DFT results

## Mo2N [I41/amd], free-standing 0.8 nm diameter [100] nanowire, 18 atoms per repeat, as Mo12N6
PBEsol + non-self-consistent spin-orbit coupling on rescaled r²SCAN geometries results
remark: partly reconstructed from the ideal cut
Fermi-level DOS per atom: 0.497 states/(eV atom)

## cubic Mo3Si (molybdenum silicide) [Pm-3n], anti-site disordering, long-range order parameter S = 0.89, with 1 fully ordered and 0 fully disordered
LDA on PBEsol geometries results
Fermi-level DOS per atom: 0.52 states/(eV atom)
E − E_perfect per atom: 0.072 eV/atom

## hexagonal WC (tungsten carbide) [P-6m2], random substitution of carbon by oxygen, concentration 12% on the carbon sublattice, 5.9 per 100 sites overall
LDA on PBEsol geometries results
Fermi-level DOS per atom: 0.24 states/(eV atom)

## HfN [Fm-3m], randomly placed N vacancies, 2.9 per 100 lattice sites, or 6% of the N sites
GGA-PBEsol results
Fermi-level DOS per atom: 0.32 states/(eV atom)

## cubic Mo [Im-3m], isolated 1.12 nm thick (110) slab, 5 atomic layers thick, top surface covered by an ordered hydrogen overlayer at 7.1 atoms nm⁻²
PBEsol on rescaled r²SCAN geometries results
electronic density of states D(EF) per atom of the conducting material: 0.824 states/(eV atom)

## orthorhombic NiSi (nickel silicide) [Pnma], isolated 2.34 nm thick (010) slab, 14 ML thick
RPBE on rescaled r²SCAN geometries results
Fermi-level DOS per atom: 0.312 states/(eV atom)

## cubic Rh [Fm-3m], randomly distributed B interstitials, c = 5.8/100 per lattice site
GGA-PBEsol results
Fermi-level DOS per atom: 1.3 states/(eV atom)

## cubic Al2Y intermetallic [Fd-3m], randomly located aluminum vacancy defects (V_Al), concentration 9% on the aluminum sublattice, 5.9 per 100 sites overall
r²SCAN on PBEsol geometries results
Fermi-level DOS per atom: 0.58 states/(eV atom)